Computed values

Task: estimate the HSE06 hybrid DFT result for Zn<sub>2</sub>SiO<sub>4</sub> [Pbca].
Answer: formation enthalpy -2.13 eV atom⁻¹
As measured, Zn2SiO4 (willemite, R-3) has a formation enthalpy of -1584 kJ/mol (298 K).

Q: What does r2SCAN+rVV10 give for BaCu<sub>2</sub>GeS<sub>4</sub> [P3<sub>1</sub>21]?
A: The formation enthalpy is -0.98 eV atom⁻¹.

Task: estimate the r2SCAN+rVV10 result for Rb<sub>2</sub>Cu<sub>2</sub>ZrS<sub>4</sub> [P4<sub>2</sub>/mcm].
Answer: formation enthalpy -1.24 eV atom⁻¹

Q: What does r2SCAN meta-GGA give for ScZr2N2 [R-3m]?
A: The formation enthalpy is -1.65 eV atom⁻¹.

Task: estimate the r2SCAN+rVV10 result for Zr<sub>2</sub>GeTe [P6<sub>3</sub>/mmc].
Answer: formation enthalpy -0.79 eV atom⁻¹

Q: What does r2SCAN+rVV10 give for BiCd<sub>24</sub>Be<sub>7</sub>Se<sub>32</sub> [P-43m]?
A: The formation enthalpy is -0.70 eV atom⁻¹.

Q: What does r2SCAN+D4 give for Bi<sub>4</sub>Te<sub>3</sub>S<sub>3</sub> [R3m]?
A: The formation enthalpy is -0.35 eV atom⁻¹.

Q: What does r2SCAN+U give for Nd8Cr7IrO24 [P-1]?
A: The formation enthalpy is -3.04 eV atom⁻¹.

Task: estimate the r2SCAN meta-GGA result for YPt<sub>3</sub>Al<sub>2</sub> [P6<sub>3</sub>/mmc].
Answer: formation enthalpy -1.26 eV atom⁻¹

Q: What does r2SCAN+rVV10 give for NaAl(SO4)2 [C2/m]?
A: The formation enthalpy is -2.06 eV atom⁻¹.

Task: estimate the r2SCAN meta-GGA result for epsilon-TaN [P-62m].
Answer: formation enthalpy -1.36 eV atom⁻¹
In the lab, TaN (hexagonal) shows a formation enthalpy of -252.5 kJ/mol.

Q: What does r2SCAN meta-GGA give for Li<sub>3</sub>Al<sub>4</sub>O<sub>7</sub>(OH) [P1] (no spin)?
A: The formation enthalpy is -2.79 eV atom⁻¹.

Q: What does HSEsol give for Cs<sub>12</sub>BiHg<sub>12</sub>Sb<sub>11</sub>Se<sub>36</sub> [Cm]?
A: The formation enthalpy is -0.62 eV atom⁻¹.

Task: estimate the r2SCAN meta-GGA result for C<sub>2</sub>H<sub>4</sub>N<sub>4</sub> [Cc].
Answer: formation enthalpy 0.06 eV atom⁻¹

Q: What does r2SCAN meta-GGA give for Be<sub>35</sub>ReO<sub>36</sub> [Cm]?
A: The formation enthalpy is -2.81 eV atom⁻¹.

Q: What does r2SCAN+rVV10 give for Ca3VN3 [Cmcm]?
A: The formation enthalpy is -1.31 eV atom⁻¹.

Task: estimate the rev-vdW-DF2 result for Ca<sub>4</sub>S<sub>3</sub> [R-3m].
Answer: formation enthalpy -1.94 eV atom⁻¹

Task: estimate the r2SCAN meta-GGA result for Sc<sub>2</sub>GeTe [R3m] (no spin).
Answer: formation enthalpy -1.11 eV atom⁻¹

Task: estimate the r2SCAN meta-GGA result for YMg<sub>2</sub>Au<sub>3</sub> [P-3m1].
Answer: formation enthalpy -0.73 eV atom⁻¹

Q: What does DFT (PBEsol) give for Ta<sub>5</sub>VC<sub>6</sub> [C2/m]?
A: The formation enthalpy is -0.63 eV atom⁻¹.

Task: estimate the r2SCANh result for Ca<sub>7</sub>MgMo<sub>8</sub>O<sub>32</sub> [I-4].
Answer: formation enthalpy -2.69 eV atom⁻¹

Task: estimate the r2SCAN meta-GGA result for Sr<sub>10</sub>Fe<sub>10</sub>O<sub>27</sub> [Pmm2].
Answer: formation enthalpy -2.33 eV atom⁻¹

Task: estimate the r2SCAN meta-GGA result for BaPt<sub>2</sub>Zn<sub>9</sub> [I4<sub>1</sub>/amd].
Answer: formation enthalpy -0.42 eV atom⁻¹

Q: What does r2SCAN meta-GGA give for Ti<sub>3</sub>NbIr<sub>2</sub> [P4mm]?
A: The formation enthalpy is -0.68 eV atom⁻¹.

Q: What does HSE06 hybrid DFT give for pyrochlore Mn<sub>2</sub>In<sub>2</sub>O<sub>7</sub>?
A: The formation enthalpy is -1.64 eV atom⁻¹.

Task: estimate the vdW-DF-cx result for BiSbTe<sub>3</sub> [R3m].
Answer: formation enthalpy -0.17 eV atom⁻¹

Q: What does r2SCAN+rVV10 give for NaHoO2 [C2/c]?
A: The formation enthalpy is -3.15 eV atom⁻¹.

Q: What does r2SCAN meta-GGA give for V<sub>3</sub>Mn<sub>3</sub>Si<sub>2</sub> [R32]?
A: The formation enthalpy is -0.40 eV atom⁻¹.

Q: What does r2SCAN+rVV10 give for Ga<sub>3</sub>W(NO<sub>2</sub>)<sub>4</sub>(NO<sub>3</sub>)<sub>16</sub> [P1]?
A: The formation enthalpy is -0.45 eV atom⁻¹.

Task: estimate the r2SCAN+rVV10 result for Rb<sub>3</sub>Mg<sub>2</sub>Br<sub>7</sub> [I4/mmm].
Answer: formation enthalpy -1.86 eV atom⁻¹

Q: What does r2SCAN meta-GGA give for NbPd<sub>4</sub>Pt<sub>4</sub> [I4/mmm]?
A: The formation enthalpy is -0.38 eV atom⁻¹.

Task: estimate the HSE06 hybrid DFT result for LuInO<sub>3</sub> [Ibca].
Answer: formation enthalpy -2.62 eV atom⁻¹